DFT results

Task: estimate the HSE06 result for a N-for-O substitution complexed with a N-for-O substitution in bixbyite indium(III) oxide [Ia-3, cubic] (charge +2, spin 1, about C2 symmetry, nucleus: In with 6 O at 2.12 to 2.23 Å, 4.83 Å from the atom with the most spin, mean of 2 alike) (remark: the sign means little, as η is near 1).
Answer: indium-115 quadrupole coupling constant eQV_zz/h -105 MHz and asymmetry parameter η 0.98